## Cu3Au-type PtCu$_3$
DFT-PBEsol results
density of states within about 0.4 eV of the Fermi level: 0.486 states/eV per atom
highest zone-centre vibration of the computed cell: 254.9 cm⁻¹

## HfZrTiTe6 [R3]
r2SCAN+rVV10 results
density of states within about 0.4 eV of the Fermi level: 0.382 states/eV per atom

## Ta$_5$Ti [P2/m]
rev-vdW-DF2 results
density of states within about 0.4 eV of the Fermi level: 1.417 states/eV per atom

## Nb2S [P4/nmm]
DFT (LDA) results
density of states within about 0.4 eV of the Fermi level: 0.602 states/eV per atom

## LaRhSi3 [Fmm2]
DFT (LDA) results
density of states within about 0.4 eV of the Fermi level: 0.345 states/eV per atom

## RhCo$_3$Si$_8$ [P422]
DFT-PBEsol results
density of states within about 0.4 eV of the Fermi level: 0.347 states/eV per atom
highest zone-centre vibration of the computed cell: 421.2 cm⁻¹
energy of mixing from CoSi2 and RhSi2 in the I4/mcm structure: 18.21 meV/atom

## V$_3$Ta$_2$TiN$_6$ [P3m1], lattice fixed to that of TiTa$_2$Nb$_3$N$_6$
DFT-r2SCAN results
density of states within about 0.4 eV of the Fermi level: 0.233 states/eV per atom
spin polarisation near the Fermi level: -26.42 %
largest spin moment on one atom: 0.585 μB

## ZrHf$_2$S$_2$Te$_4$ [C2/m]
rVV10 results
density of states within about 0.4 eV of the Fermi level: 0.244 states/eV per atom

## Mn$_2$LaGe$_2$N [Cmmm]
DFT-r2SCAN results
density of states within about 0.4 eV of the Fermi level: 0.484 states/eV per atom
shear modulus (Hill average): 65.69 GPa
Young's modulus (Hill average): 159.3 GPa
largest spin moment on one atom: 3.109 μB
Poisson's ratio (Hill average): 0.212
longitudinal speed of sound in a polycrystal: 5.049 km/s

## La2SbSe [C2/m]
DFT-HSE06 results
density of states within about 0.4 eV of the Fermi level: 0.351 states/eV per atom

## Pt$_3$Mn$_6$W$_2$Mo [C2/m]
DFT-PBEsol results
density of states within about 0.4 eV of the Fermi level: 0.889 states/eV per atom
spin polarisation near the Fermi level: -23.28 %
shear modulus (Hill average): 152.2 GPa
Young's modulus (Hill average): 386.5 GPa
highest zone-centre vibration of the computed cell: 269.8 cm⁻¹
largest spin moment on one atom: 1.154 μB

## TaF4 [I4/mmm]
r2SCAN+D3(BJ) results
density of states within about 0.4 eV of the Fermi level: 0.443 states/eV per atom
highest zone-centre vibration of the computed cell: 646.4 cm⁻¹

## Zr$_6$MoTi$_2$N$_3$ [C2/m], ε_[010] = -2%, uniaxial
DFT-HSE06 results
density of states within about 0.4 eV of the Fermi level: 0.512 states/eV per atom
energy relative to the unstrained cell: 3.272 meV/atom
uniaxial stress, positive in tension: -2.873 GPa

## ZnCuTi$_4$ [P4/mmm]
DFT-PBEsol results
density of states within about 0.4 eV of the Fermi level: 0.912 states/eV per atom
highest zone-centre vibration of the computed cell: 288.9 cm⁻¹

## Cu$_3$Au$_3$Ti$_2$ZrHf$_3$ [Cmm2], ε_[001] = -1.2%, uniaxial
DFT-HSE06 results
density of states within about 0.4 eV of the Fermi level: 0.418 states/eV per atom
energy relative to the unstrained cell: 1.040 meV/atom
uniaxial stress, positive in tension: -1.603 GPa

## AlCo$_3$ZrY [R3m]
DFT-r2SCAN results
density of states within about 0.4 eV of the Fermi level: 0.905 states/eV per atom
highest zone-centre vibration of the computed cell: 399.6 cm⁻¹
energy of mixing from Zr2Co3Al and Y2Co3Al in the R-3m structure: 29.97 meV/atom